Calculated properties

Within HISS, YbNi2AsP in Fmm2 is found to have a DOS near EF (about ±0.4 eV) of 0.313 states/eV per atom and a mixing energy relative to YbNi2P2 and YbNi2As2 in the I4/mmm structure of 11.35 meV per atom.
Within DFT-r2SCAN, Ti2MnS6 in C2/m is found to have a maximum atom-resolved spin moment of 3.048 μ_B.
A tungsten substitutional on niobium (3-fold site) in LiBa5Nb4O15 in R-3m (sublattice concentration 1/4) was studied in DFT (LDA) (remark: doubtful: it includes the strain energy of another functional's geometry), where its substitution energy E_sub equals 1.45 eV.
A neutral Sb vacancy (next to 2 B) in InB4Sb5 in Cm (30-atom cell, from the pure elements) was studied in rMS-RPBEl (remark: doubtful: it includes the strain energy of another functional's geometry), where its formation energy equals 0.28 eV.
The (101) surface of Fe2Al in I4/mmm (13.6 Å film) was studied in N12, where its vacuum work function equals 3.75 eV.
A gold substitutional on copper in Mg6Pd2Cu in P-3m1 (sublattice concentration 1/4) was studied in DFT-HSE06, where its DOS near EF (about ±0.4 eV) equals 0.280 states/eV per atom.
the ordered Mg0.5Cd0.5O(001) surface in Pmmn (12.8-Å-thick slab) was studied in DFT-HSE06, where its calculated band gap equals 1.68 eV.
the Au3Cu2Zn3(10-10) surface in P-62m (12.1-Å-thick slab) was studied in PET-OMat-S (machine-learned potential), where its surface energy γ equals 0.87 J m-2.
Within DFT-r2SCAN, a neutral iridium vacancy in Y2IrNiB2N2 in P-4m2 (32-atom simulation cell) is found to have a mean outward displacement of first-shell atoms from the defect site of 0.102 Å and a largest displacement of a host atom of 0.113 Å.
A neutral carbon vacancy (site 2 of 4) in Hf2Zr5C7 in R-3m (42-atom simulation cell) was studied in HSEsol, where its DOS near EF (about ±0.4 eV) equals 0.113 states/eV per atom.
the Cr8N(100) surface in P4_2/mnm (16.5-Å-thick slab) was studied in DFT-HSE06, where its DOS near EF (about ±0.2 eV) equals 0.532 states/eV per atom.
Within r2SCAN+rVV10, Fe3Pt2Ni3 in P4mm is found to have a DOS near EF (about ±0.4 eV) of 0.698 states/eV per atom, a spin polarization near the Fermi level of -60.76 % and a maximum atom-resolved spin moment of 3.263 μ_B.
FeNiRh4S8 in F-43m was studied in DFT-PBEsol, where its volume equals 15.5 Å³/atom.
Within DFT-HSE06, a neutral ruthenium vacancy (11-fold site) in MgRu6As4 in P-6m2 (supercell size: 33 atoms, reference: pure elements) (remark: doubtful: it includes the strain energy of another functional's geometry) is found to have a formation energy of 1.34 eV.
Fe3PtNi3 in I4mm was studied in DFT-PBEsol (remark: doubtful: it relaxed to a cell whose proportions differ from the given one's by over 8%), where its speed of sound (shear waves, polycrystal) equals 2.625 km/s and its ΘD (elastic) equals 388.2 K.
Ti3VO8 in P2/m was studied in DFT-r2SCAN, where its maximum atom-resolved spin moment equals 0.873 μ_B.